DFT results

TaTi4S6Se4 (P3m1) by vdW-DF-cx (remark: doubtful: it includes the strain energy of another functional's geometry) → E_form -1.4 eV per atom
Sc5PSe4 (I4/m), at 2 GPa by SG4 → density of states within about 0.2 eV of the Fermi energy 0.490 states/eV per atom
Li2MgCl4 (Cmmm) by DFT-LDA → E_form -2.1 eV per atom
VMoSiC3 (P3m1) by r2SCAN meta-GGA → crystallographic density D_x 5.071 g/cm3, average nearest-neighbor distance ⟨d_NN⟩ 1.922 Å, lattice parameter a 3.143 Å, c 16.15 Å, average nearest-neighbor distance at the 4-coordinate V site 1.953 Å
anticotunnite Li2O, uniaxially strained by +0.75% along [001] by r2SCAN0 → computed energy gap 8.9 eV [lab value: unstrained Li2O (Fm-3m): band gap = 8.0 eV (single crystal)]
ordered Mg0.25Cd0.75Se0.75Te0.25 (Amm2), constrained to the MgZn3Se3Te lattice by HSEsol (remark: doubtful: a control may not isolate what it is meant to, or may not be quite as described) → computed energy gap 1.6 eV
Ru3IrGa4 (R-3m) by SevenNet-l3i5 (machine-learned potential) → softest optical mode frequency at q = 0 (negative if unstable) 81.59 1/cm
W2N3 (P6_3/mmc), [0001] axis strained by +3.6%, remaining dimensions unchanged by HSE06+D3(BJ) → density of states within about 0.2 eV of the Fermi energy 0.276 states/eV per atom, energy difference ΔE with respect to the unstrained lattice 5.272 meV/atom, uniaxial stress σ (positive in tension) 3.623 GPa